r²SCAN run on Pt7Sn [Fm-3m] finished: shear modulus = 48.7 GPa, modulus of elasticity = 137 GPa, Poisson's ratio = 0.41, theoretical density = 19.5 g/cm³, bulk modulus = 244 GPa, universal elastic anisotropy (A_U) = 0.07
r2SCAN+U+rVV10 run on K3Tl3CrBr8 [#12] finished: average volume per atom = 36.5 Å³/atom